Computed values

PBEsol+SOC gives CoAg2SnSe4 (cobalt silver tin selenide) (space group I-4) (remark: not the ground state) a net magnetization of 0.34 μB per atom.

hybrid DFT (HSE06) predicts that ordered Hf0.5Ti0.5Ir3 (space group Fm-3m) has a heat of formation of -0.88 eV/atom.